Within SevenNet-0 (machine-learned potential), orthorhombic ZnAg$_{2}$Cl$_{4}$ (Aem2) is found to have an enthalpy of formation of -0.80 eV/atom.
orthorhombic NiPtRhCo (Pmmm) was studied in SevenNet-0 (machine-learned potential), where its lowest Γ-point phonon frequency excluding acoustic modes (imaginary reported as negative) equals 121.1 1/cm.
Within HSE06 hybrid DFT, WAlO4 (Cmmm) (+1.5% uniaxial strain along [010], other dimensions held) is found to have a N(E) within ~0.2 eV of E$_{F}$ of 0.057 states/eV per atom, a strain energy E$_{s}$ of 3.016 meV atom⁻¹ and a uniaxial stress σ (positive in tension) of 6.330 GPa.
Within HSE06 hybrid DFT, tetragonal ZnAgSbO$_{4}$ (I$\bar{4}$) (in the AgZnAsO$_{4}$ lattice) is found to have a calculated VBM–CBM gap of 1.81 eV.
monoclinic FeAlNa$_{2}$O$_{4}$ (P2/m) was studied in DFT (PBEsol) (remark: doubtful), where its average electron effective mass equals 3.63 m_0.
orthorhombic NiCo$_{5}$ZrGe$_{6}$ (Cmm2) (-1% (010) biaxial strain) was studied in r2SCAN meta-GGA, where its N(E) within ~0.4 eV of E$_{F}$ equals 0.581 states/eV per atom, its DOS spin polarization near E$_{F}$ equals 2.87 %, its largest single-site spin moment (m$_{max}$) equals 0.490 μ_B, its strain energy E$_{s}$ equals -10.80 meV atom⁻¹ and its mean in-plane stress (negative in compression) equals -1.567 GPa.
Within DFT-LDA, Au3AgIn3Sb2 (C2221) is found to have a N(E) within ~0.4 eV of E$_{F}$ of 0.358 states/eV per atom.
Within r2SCAN meta-GGA, trigonal discandium carbide (Sc$_{2}$C) (P$\bar{3}$m1) is found to have a N(E) within ~0.2 eV of E$_{F}$ of 0.770 states/eV per atom and a mean Fermi speed of 2.187 10⁵ m/s.
Within MACE-MPA-0+D3(BJ) (machine-learned potential), orthorhombic Zn$_{2}$OCl$_{2}$ (Fddd) (+1% axial strain in the [001] direction) is found to have a strain energy E$_{s}$ of 0.461 meV atom⁻¹ and a uniaxial stress σ (positive in tension) of 0.879 GPa.
Sc4TeS2 (Cmcm) (+1.5% biaxial strain in the (010) plane, other dimensions held) was studied in r2SCAN meta-GGA, where its mean NN distance equals 2.592 Å, its shortest Sc–neighbor distance in the first coordination shell equals 2.511 Å and its distance from Sc to its farthest first-shell neighbor equals 2.625 Å.
SnMn2SeS2 (C2/m) (on the lattice of SnPt2SeS2) was studied in DFT (PBEsol), where its mean NN distance equals 2.432 Å and its average Mn-site bond length (4 nearest neighbors) equals 2.393 Å.
Within r2SCAN meta-GGA, tetragonal dicobalt boride (Co$_{2}$B) (I4/mcm) (7.5 GPa) is found to have an a of 4.884 Å, a unit cell dimension c of 4.214 Å, a theoretical density of 8.504 g cm⁻³, a mean NN distance of 2.100 Å, a shortest Co–neighbor distance in the first coordination shell of 2.100 Å and a distance from Co to its farthest first-shell neighbor of 2.672 Å. As measured, Co2B (C16 type, I4/mcm) at ambient pressure has a = 5.016, c = 4.221 Å. As measured, Co2B (I4/mcm) at ambient pressure has a density of 8100 kg/m³.
Within PBEsol+SOC, tetragonal MnCuSrGe$_{2}$ (I$\bar{4}$m2) (+3% axial strain in the [001] direction) is found to have a net spin moment of 0.65 μB per atom.
V2CoNiSi2 (P-4m2) (+0.5% biaxial strain in the (001) plane) was studied in AM05 (remark: doubtful), where its net spin moment equals 0.00 μB per atom.
tetragonal Al$_{4}$Ni (I4/m) (-2.4% (001) biaxial strain) was studied in OFR2, where its calculated VBM–CBM gap equals 0.00 eV.
Na2CdSiSe4 (I-42m) was studied in r2SCAN meta-GGA, where its median optical excitation energy equals 6.133 eV.
tetragonal PtTbAs (P4$_{2}$/mmc) was studied in DFT (PBEsol), where its net spin moment equals 1.97 μB per atom.
LiAlSe2 (I-42d) (-0.8% uniaxial strain along [100]) was studied in DFT-LDA, where its average electron effective mass equals 0.39 m_0.
orthorhombic AgPt$_{6}$Zr (Cmmm) (chemically ordered, Cmmm) was studied in EAM (force field), where its G$_{H}$ equals 30.19 GPa, its polycrystalline Young's modulus (Hill) equals 86.04 GPa, its ω$_{max}$(Γ) of the simulation cell equals 205.0 1/cm, its total-energy difference E − E(ordered P4/mmm) equals -11.92 meV atom⁻¹, its isotropic Poisson ratio (VRH) equals 0.425 and its longitudinal sound velocity v$_{l}$ (polycrystalline) equals 3.626 km s⁻¹.
tetragonal Ga$_{2}$Ir$_{4}$Sr$_{4}$SiGe (I4mm) (+2.4% axial strain in the [100] direction) was studied in PET-OMAD-S (machine-learned potential), where its cell volume per atom equals 22.7 A^3/atom.
trigonal TaZrHfS$_{6}$ (P3m1) was studied in HSE06+D3(BJ), where its N(E) within ~0.2 eV of E$_{F}$ equals 0.204 states/eV per atom.
orthorhombic PtIrW$_{2}$ (Pmmm) was studied in WC, where its N(E) within ~0.2 eV of E$_{F}$ equals 0.562 states/eV per atom and its mean Fermi speed equals 4.907 10⁵ m/s.
monoclinic Cd$_{5}$SnSeTe$_{5}$ (Cm) (in the SnGe$_{5}$SeTe$_{5}$ lattice) was studied in r2SCAN meta-GGA, where its N(E) within ~0.4 eV of E$_{F}$ equals 0.236 states/eV per atom.
monoclinic TiHf$_{3}$P$_{4}$ (P2/c) was studied in BEEF-vdW, where its N(E) within ~0.4 eV of E$_{F}$ equals 0.515 states/eV per atom.